{"compound": "monolayer HfSSe on monolayer SnS2, S-Hf-Se from the bottom, in AbC AbC stacking", "system": "sites lettered from the bottom, anions in capitals, strained to a common lattice", "method": "r2SCAN+rVV10", "remark": "not checked against measurements", "van der Waals gap (distance between facing atomic planes) [Å]": 3.040, "ΔV (top vacuum − bottom vacuum) [mV]": -3.0, "interlayer shear mode frequency in the rigid-layer approximation [cm⁻¹]": 16.7, "interlayer breathing mode frequency in the rigid-layer approximation [cm⁻¹]": 30.8, "2D electron density lost by the bottom layer to the top layer [×10¹² cm⁻²]": -1.59}